Relaxed structures from a DFT study of atomic H adsorbed on Si-terminated IrSi(011) (axes b < a < c) precovered with 5.1 Cl per nm²

They can include metastable forms and reference structures, such as a clean host or a free molecule. Learned potentials proposed many of the starting structures, and made any amorphous part.

A slab (Cl8HIr48Si48), relaxed in rev-vdW-DF2 with the first 48 atoms held:
105
Lattice="13.176 0 0 -5.5698 11.9409 0 0 0 22.5" pbc="T T F"
Si 6.923 2.416 6
Si -0.296 2.818 6
Si 2.237 5.401 6
Si 8.194 5.803 6
Si -2.449 8.386 6
Si 3.507 8.788 6
Si 6.04 11.371 6
Si -1.179 11.774 6
Ir 0.398 0.6 6.788
Ir 4.62 2.107 6.788
Ir 8.888 3.585 6.788
Ir -0.066 5.092 6.788
Ir 4.201 6.571 6.788
Ir 8.423 8.078 6.788
Ir -0.485 9.556 6.788
Ir 3.737 11.063 6.788
Ir 6.696 0.194 7.05
Ir 10.963 1.672 7.05
Ir 2.009 3.179 7.05
Ir 6.277 4.657 7.05
Ir -2.677 6.164 7.05
Ir 1.59 7.643 7.05
Ir 5.812 9.15 7.05
Ir -3.096 10.628 7.05
Si 2.703 0.961 7.837
Si 8.66 1.364 7.837
Si 11.193 3.947 7.837
Si 3.973 4.349 7.837
Si 6.506 6.932 7.837
Si -0.713 7.334 7.837
Si 1.82 9.917 7.837
Si 7.777 10.319 7.837
Si 12.434 0.724 8.916
Si 5.215 1.126 8.916
Si 7.747 3.709 8.916
Si 0.528 4.111 8.916
Si 3.061 6.694 8.916
Si 9.018 7.096 8.916
Si -1.625 9.68 8.916
Si 4.331 10.082 8.916
Ir 10.131 0.415 9.704
Ir 1.222 1.894 9.704
Ir 5.444 3.401 9.704
Ir 9.712 4.879 9.704
Ir 0.758 6.386 9.704
Ir 5.025 7.864 9.704
Ir -3.929 9.371 9.704
Ir 0.339 10.849 9.704
Ir 7.503 1.499 9.875
Ir -1.373 2.957 9.883
Ir 2.825 4.483 9.886
Ir 7.115 5.945 9.882
Ir -1.87 7.464 9.874
Ir 2.424 8.935 9.924
Ir 6.623 10.455 9.884
Ir -2.257 11.912 9.877
Si 3.505 2.261 10.706
Si 9.503 2.64 10.707
Si -1.183 5.25 10.702
Si 4.82 5.621 10.71
Si 7.306 8.238 10.711
Si 0.109 8.625 10.691
Si 2.615 11.235 10.698
Si -4.552 11.594 10.705
Si 0.126 2.079 11.921
Si 6.081 2.486 11.922
Si 8.613 5.066 11.922
Si 1.4 5.443 11.899
Si 3.945 8.043 11.903
Si -3.285 8.459 11.923
Si -0.757 11.04 11.918
Si 5.204 11.443 11.921
Ir 6.847 0.263 12.491
Ir 10.96 1.831 12.489
Ir 2.162 3.235 12.492
Ir 6.278 4.816 12.495
Ir -2.531 6.229 12.478
Ir 5.964 9.217 12.501
Ir -3.093 10.79 12.489
Ir 1.631 7.73 12.571
Ir 4.158 1.298 12.721
Ir 8.355 2.82 12.716
Ir -0.533 4.281 12.713
Ir 3.687 5.792 12.73
Ir 7.965 7.272 12.719
Ir -1.006 8.785 12.711
Ir 3.273 10.249 12.688
Ir 7.476 11.776 12.717
Si 9.059 0.596 13.575
Si 1.851 0.996 13.588
Si 4.379 3.58 13.59
Si 10.337 3.985 13.579
Si -0.332 6.56 13.588
Si 5.664 6.969 13.585
Si 8.182 9.56 13.584
Si 0.959 9.973 13.559
H 1.987 7.603 14.122
Cl 9.33 0.503 15.622
Cl 1.676 1.196 15.637
Cl 4.632 3.507 15.641
Cl 10.14 4.173 15.628
Cl 5.469 7.183 15.634
Cl 8.44 9.483 15.633
Cl 0.802 10.144 15.613
Cl -0.215 6.508 15.654

A slab (Cl8HIr48Si48), relaxed in rev-vdW-DF2 with the first 48 atoms held:
105
Lattice="13.176 0 0 -5.5698 11.9409 0 0 0 22.5" pbc="T T F"
Si 6.923 2.416 6
Si -0.296 2.818 6
Si 2.237 5.401 6
Si 8.194 5.803 6
Si -2.449 8.386 6
Si 3.507 8.788 6
Si 6.04 11.371 6
Si -1.179 11.774 6
Ir 0.398 0.6 6.788
Ir 4.62 2.107 6.788
Ir 8.888 3.585 6.788
Ir -0.066 5.092 6.788
Ir 4.201 6.571 6.788
Ir 8.423 8.078 6.788
Ir -0.485 9.556 6.788
Ir 3.737 11.063 6.788
Ir 6.696 0.194 7.05
Ir 10.963 1.672 7.05
Ir 2.009 3.179 7.05
Ir 6.277 4.657 7.05
Ir -2.677 6.164 7.05
Ir 1.59 7.643 7.05
Ir 5.812 9.15 7.05
Ir -3.096 10.628 7.05
Si 2.703 0.961 7.837
Si 8.66 1.364 7.837
Si 11.193 3.947 7.837
Si 3.973 4.349 7.837
Si 6.506 6.932 7.837
Si -0.713 7.334 7.837
Si 1.82 9.917 7.837
Si 7.777 10.319 7.837
Si 12.434 0.724 8.916
Si 5.215 1.126 8.916
Si 7.747 3.709 8.916
Si 0.528 4.111 8.916
Si 3.061 6.694 8.916
Si 9.018 7.096 8.916
Si -1.625 9.68 8.916
Si 4.331 10.082 8.916
Ir 10.131 0.415 9.704
Ir 1.222 1.894 9.704
Ir 5.444 3.401 9.704
Ir 9.712 4.879 9.704
Ir 0.758 6.386 9.704
Ir 5.025 7.864 9.704
Ir -3.929 9.371 9.704
Ir 0.339 10.849 9.704
Ir 7.507 1.495 9.882
Ir -1.372 2.958 9.877
Ir 2.819 4.502 9.873
Ir 7.12 5.948 9.889
Ir -1.867 7.466 9.882
Ir 2.431 8.931 9.878
Ir 6.623 10.453 9.879
Ir 3.34 0.03 9.96
Si 3.491 2.328 10.676
Si 9.508 2.637 10.705
Si -1.18 5.247 10.706
Si 4.827 5.629 10.704
Si 7.302 8.241 10.709
Si 0.137 8.598 10.702
Si 2.628 11.219 10.713
Si -4.555 11.594 10.707
Si 0.126 2.058 11.934
Si 6.065 2.442 11.902
Si 8.599 5.043 11.928
Si 1.386 5.449 11.926
Si 3.933 8.052 11.923
Si -3.298 8.415 11.924
Si -0.759 10.956 11.912
Si 5.198 11.434 11.93
Ir 6.839 0.214 12.49
Ir 10.955 1.828 12.489
Ir 2.176 3.218 12.472
Ir 6.248 4.775 12.498
Ir -2.533 6.195 12.485
Ir 1.59 7.787 12.479
Ir 5.969 9.21 12.495
Ir -3.123 10.731 12.485
Ir 4.146 1.158 12.706
Ir 8.336 2.8 12.707
Ir -0.53 4.26 12.711
Ir 3.658 5.812 12.697
Ir 7.943 7.237 12.706
Ir -1.022 8.744 12.716
Ir 3.28 10.241 12.72
Ir 7.473 11.764 12.717
Si 9.049 0.594 13.58
Si 1.855 0.971 13.601
Si 4.325 3.597 13.556
Si 10.326 3.965 13.583
Si -0.316 6.541 13.587
Si 5.645 6.951 13.576
Si 8.175 9.528 13.589
Si 0.971 9.91 13.586
H 4.761 1.307 14.18
Cl 9.301 0.523 15.631
Cl 1.626 1.197 15.641
Cl 4.526 3.579 15.616
Cl 10.16 4.157 15.633
Cl -0.044 6.464 15.633
Cl 5.47 7.168 15.623
Cl 8.417 9.459 15.64
Cl 0.793 10.121 15.633
